DFT results

SrY₂O₄ (space group I4₁/amd), substitutional potassium impurity at the strontium site, 1 in 4 | r²SCAN | unit-cell edge length a 6.947 Å | unit-cell parameter c 9.816 Å | average distance from the dopant site to its 4 nearest neighbors 2.525 Å | lattice volume change on a per-atom basis 1.317 %
RhNi4Cu15 (space group P4/mmm), Fe substituting for Ni (site 2 of 2), 12.5% Fe | r²SCAN | unit-cell edge length a 3.579 Å | unit-cell parameter c 17.81 Å | average distance from the dopant site to its 12 nearest neighbors 2.531 Å | lattice volume change on a per-atom basis 0.641 %
MgCuP (space group F4̄3m) | r²SCAN | unit-cell edge length a 5.792 Å
IrRh7 (space group Fm-3m), Ni substituting for Ir, 1 in 4 | PBEsol | unit-cell edge length a 7.553 Å | average distance from the dopant site to its 12 nearest neighbors 2.663 Å | lattice volume change on a per-atom basis -0.736 %